Calculated properties

Calculations on Ba2GdSbO6 (space group Fm-3m) with r²SCAN0 yield a magnetic moment per atom of 0.70 μB per atom.
Calculations on InBSbAs (space group Pmm2) with GGA-PBEsol yield a mean atomic volume of 22.6 Å³ per atom.
With GGA-PBEsol, we obtain for hexagonal ScNi<sub>5</sub> (space group P6/mmm) a formation energy from the elements of -0.29 eV/atom.
With GGA-PBEsol, we obtain for MgCd3O4 (space group Cmmm) (Imma order) a mean atomic volume of 12.1 Å³ per atom.
Calculations on monoclinic Rb<sub>2</sub>Al<sub>2</sub>As<sub>2</sub>O (space group C2/m) with HSE06 yield a formation energy from the elements of -1.24 eV/atom.
Calculations on Fe2P2O7 (space group C2/m) (+1% uniaxial strain along [010]) with HSE06 yield a unit-cell parameter a of 6.517 Å, a length of lattice vector b of 8.062 Å, a c of 4.711 Å, a volumetric mass density of 3.903 g/cm³, a mean nearest-neighbor separation of 1.614 Å and a shortest bond length from O to its first coordination sphere of 1.516 Å.
Calculations on monoclinic SiH<sub>4</sub> (silane) (space group C2/c) (under 2 GPa) with r²SCAN+rVV10 yield a directionally averaged hole effective mass (harmonic mean) of 1.027 m0.
Calculations on orthorhombic TaFePd<sub>4</sub> (space group Cmmm) with v2-sregTM yield a magnetic moment per atom of 0.00 μB per atom.